DFT results

the study of doping limits (r2SCAN, against HSE06's band edges) predicts that ZnGeAsP (Cc, no. 9) has a p-type doping limit above the valence-band top of -0.26 eV and a n-type doping limit below the conduction-band bottom of 0.43 eV.